Simulation summary

r2SCAN molecular dynamics run on free monolayer of h-BN, one impact of a neutral 25 eV Cl atom, incident along the normal, on a line that passes 0.71 Å from B at the top and 0.73 Å from N at the top, slab at 0 K (remark: not checked against measurements; one trajectory, not a mean) finished: energy along the normal that the reflected Cl lacks to escape = 0.14 eV, lateral kinetic energy of the reflected Cl (as it comes clear) = 0.05 eV
r2SCAN+rVV10 run on hydrogenated a-Si containing 10 atomic percent hydrogen (represented by H₁₂Si₁₀₈), reaction Si-H + H2S → Si-SH + H2 of one molecule with one Si-H bond, typical single bond, r = 1.49 Å, attacked Si (2 H, 2 Si), leaving H (1 Si) (remark: barely checked against measurements; a learned potential made the glass; some cells of the glass have a lower form; probably about 0.2 eV too low, to judge by coupled cluster on molecules) finished: transition-state energy (relative to the free gas and the empty glass) = 1.65 eV
harmonic transition-state theory on RPBE//rev-vdW-DF2 run on reaction W(C₆H₆)* + O* → W* + cyclo[CH(O)CHCHCHCHCH]* on W(110) (remark: the barrier may be far too high, as the path may not begin at the reactant's lowest pose; only an estimate, as no saddle converged) finished: log10 of the backward rate constant in s⁻¹ (300 °C, per site at unit coverages) = 6.5
PBEsol run on Zn-Zr co-doped wurtzite GaN with 16.7% Zn and 16.7% Zr on the cation sites, uniform switching path through layered-hexagonal, (0001) film, ε_biax = -2%, one quasirandom Ga₃₂Zn₈Zr₈N₄₈ cell (remark: not checked against measurements) finished: switching barrier = 433.9 meV per formula unit, energy of the reversed state relative to the start, with the dopants left in place = -3.9 meV per formula unit, spontaneous polarization (half the charge switched along c) = 131.3 μC/cm²